compound  system  method  remark  closest H···H contact between the adsorbed molecule and the surface [angstrom]  net QTAIM (Bader) charge of the adsorbed species [e]
(0001) face of 4H-SiC with a single hydrogen atom on every outermost silicon  bis(ethylbenzene)molybdenum adsorbed, lateral cell area: 0.98 nm²  r2SCAN+rVV10  crowded by its periodic images; on the hexagonally stacked one of this polytype's two terraces  2.29  0.04
amorphous MoO3 with 4.1 OH per nm² (a model of molybdenum's native oxide), carrying the product of O-H* + Ru(dmpd)2 → O-Ru(dmpd)* + Hdmpd  H2 adsorbed, lateral cell area: 1.46 nm²  r2SCAN+rVV10  one patch of a glass that a learned potential made; the precursor's own reaction is doubtful  2.03  0.01
a-SiO2 substrate with 4.1 Si-CH3 sites per square nanometre  bis(ethylbenzene)molybdenum adsorbed, lateral cell area: 1.45 nm²  r2SCAN+rVV10  one patch of a glass that a learned potential made; the slab may have a lower form  2.17  0.02
AlN(0001), with NH2 on three in four of the top Al atoms and NH3 on the rest, carrying the product of Mo(PhEt)2 → Mo(PhEt)* + PhEt  H2 adsorbed, lateral cell area: 1.00 nm²  r2SCAN+rVV10  its electronic state is in doubt; the polar slab has an unscreened field; the precursor's own reaction is doubtful  2.54  0.00